## Sc4Ge3 (I-43d, #220)
DFT-LDA results
remark: doubtful: the average over energy may be far from the value at the Fermi level itself, and can even change the other way
electronic DOS in a window of about ±0.4 eV centered on the Fermi energy: 0.504 states/eV per atom

## SrIrZnSn (R3m), (11-20) surface, 8.8 Å film
mBEEF results
calculated band gap: 0.00 eV

## DyCu2Si2(100) slab (I4/mmm, #139), t_film = 3.9 Å
r2SCAN meta-GGA results
remark: doubtful: the cell isn't fully relaxed
electronic DOS in a window of about ±0.2 eV centered on the Fermi energy: 1.387 states/eV per atom
spin polarisation in the vicinity of the Fermi level: -72.22 %
highest spin moment of any atom: 4.583 μB

## FrCdI3 (C2/m, #12)
r2SCAN+rVV10 results
electron effective mass m*: 0.32 m0

## Hf2TaSe4Te2 (P3m1)
rVV10 results
electronic DOS in a window of about ±0.4 eV centered on the Fermi energy: 0.352 states/eV per atom

## La5YAs6 (C2/m), (010) surface, 6.4 Å film
DFT (PBEsol) results
E_vac − E_F: 3.30 eV

## Y6Ru5Ag, (001) film, about 7 Å thick ({110} on the underlying cubic axes), with Rh for the outermost Ru
DFT (PBEsol) results
remark: doubtful
electronic DOS in a window of about ±0.2 eV centered on the Fermi energy: 0.646 states/eV per atom

## Ca3Mg8La (R3m, #160), point defect Cu_Mg (site 1 of 4), 1 of 32 replaced
HSE06 hybrid DFT results
electronic DOS in a window of about ±0.4 eV centered on the Fermi energy: 0.601 states/eV per atom

## ZrTiPd(110) slab (I4mm, #107), t_film = 11.2 Å
r2SCAN meta-GGA results
surface energy γ: 1.86 J/m2

## U2Fe2Sn(100) slab (P4/mbm, #127), t_film = 7.2 Å
DFT-LDA results
remark: doubtful: it includes the strain energy of another functional's geometry
surface energy γ: 1.91 J/m2

## La2Zn4SnGe3 (C222, #21), point defect Si_Ge (4-fold site), 1 of 9 replaced
PET-MAD-S 1.6 (machine-learned potential) results
substitution energy: 0.27 eV

## Be4SiGe3P2Sb2As4 (P1)
MACE-MPA-0 (machine-learned potential) results
ω_max(Γ) of the simulation cell: 546.8 cm⁻¹
mixing energy relative to Be2Ge2PSbAs2 and Be2Si2PSbAs2 in the P1 structure: -0.405 meV atom⁻¹

## AuI (gold(I) iodide) (C2/m, #12), two-dimensional (2D) nanosheet, thickness 1 layer
PBEsol+D3(BJ) results
ionization potential: 4.63 eV

## CsAuTe (Pmma), (001) surface, 7.3 Å film
DFT (PBEsol) results
ionization potential: 3.51 eV

## Co3PdPtNi3 (Fmmm, #69)
PET-OMat-S (machine-learned potential) results
ΔH_f: -0.01 eV atom⁻¹

## Fe6CSi2 (P-62m), As substituting for Si, 1 in 6
r2SCAN+rVV10 results
electronic DOS in a window of about ±0.4 eV centered on the Fermi energy: 0.488 states/eV per atom
spin polarisation in the vicinity of the Fermi level: -56.85 %
total spin magnetic moment of the cell: 37.82 μB
highest spin moment of any atom: 2.420 μB

## HfTaB4(11-20) slab (P6/mmm, #191), t_film = 4.7 Å
HSE06 hybrid DFT results
E_vac − E_F: 4.80 eV

## CoGeTe(001) slab (Pbca, #61), t_film = 5.5 Å
HISS+SOC results
calculated band gap: 0.95 eV
measured: bulk CoGeTe (orthorhombic, Pbca): band gap = 0.6 eV (approximate)

## V (vanadium), thin (0001)-oriented layer, film thickness ~11 Å
r2SCAN meta-GGA results
E_vac − E_F: 3.91 eV

## TlSbO4 (Cmmm, #65)
SOGGA results
remark: doubtful: the gap is so narrow that the bands may be crossed or inverted
calculated direct band gap: 0.118 eV

## VCr2Mn (I4/mmm, #139), point defect Ni_Mn, 1 of 8 replaced
r2SCAN+rVV10 results
remark: doubtful: the cells may be in different spin or electronic states, so their differences needn't come from the stated change
electronic DOS in a window of about ±0.4 eV centered on the Fermi energy: 0.388 states/eV per atom
spin polarisation in the vicinity of the Fermi level: 13.63 %
total spin magnetic moment of the cell: 0.724 μB
highest spin moment of any atom: 2.987 μB

## BaZn2AsSb (P4/nmm, #129)
DFT-LDA results
remark: without LO-TO splitting
maximum zone-center phonon frequency (no LO-TO splitting): 178 cm⁻¹

## Fe6GaAl (P4/mmm, #123), point defect Ni_Fe (next to 4 Al and 8 Fe), dopant: Ni, 4.17%
rVV10 results
electronic DOS in a window of about ±0.4 eV centered on the Fermi energy: 0.747 states/eV per atom
spin polarisation in the vicinity of the Fermi level: -21.83 %
total spin magnetic moment of the cell: 52.59 μB
highest spin moment of any atom: 2.359 μB

## Pb5HgTe6(010) slab (C2/m, #12), t_film = 20.3 Å
DFT (PBEsol) results
surface energy γ: 0.32 J/m2